Computed values

- hydroxylated monoclinic HfO2(-111), with 2.3 terminal OH and 2.3 bridging OH per nm², reaction aniline → NHPh* + H* (by N-H scission), 1.31 nm² cell, gas at 10 Pa: transition-state theory on rev-vdW-DF2//r2SCAN+rVV10 (remark: this method missed its lab check on sticking probabilities; the adsorbed and transition states count from slightly different forms of the surface; the reference surface relaxed to a lower form; the surface rearranged as it relaxed; with estimated vibrations) log10 of the rate constant of the reaction from the adsorbed state in s⁻¹ (250 °C) 5.4